DFT results

According to optB88-vdW//rev-vdW-DF2, the reaction OBO* → BO* + O* on Ir(211) (remark: not checked against measurements) has an energy change of the surface reaction, each species adsorbed on its own of 0.34 eV. According to binary-encounter-Bethe (BEB) theory on Hartree-Fock orbitals with an ωB97M-V threshold, gaseous InCpMe (name: (cyclopentadienyl)(methyl)indium) (remark: not checked against measurements) has a total electron-impact ionization cross section at 50 eV of 17.8 Å², a total electron-impact ionization cross section at 70 eV of 18.6 Å², a total electron-impact ionization cross section at 100 eV of 18.0 Å², a total electron-impact ionization cross section at 200 eV of 14.2 Å², a total electron-impact ionization cross section at 500 eV of 8.43 Å² and a total electron-impact ionization cross section at 1000 eV of 5.15 Å². According to ωB97M-V/C-PCM//B3LYP-D4, the aqueous oxidation of the Ge-Ge bond of Ge(GeH3)(OH)2-GeH3 (a cluster model of germanium) by peracetic acid with HF (nonconcerted oxidation, 3 additional explicit H₂O, 1 M preformed etchant complex) (remark: this method missed its lab check; probably too high, as this functional overestimates saddles with a long O-O bond) has a Gibbs energy of the second transition state relative to the separated reactants (2 Ge-O bonds form, Ge-Ge breaks and O-O breaks, 25 °C) of 93.8 kJ/mol. According to rev-vdW-DF2, the reaction SiHCH3* → SiCH3* + H* on Ni/Si-terminated NiSi(111) (remark: this method missed its lab check; the surface itself rearranges; the saddle is mainly another motion than the bond's breaking) has an activation energy from the adsorbed reactant of 0.32 eV.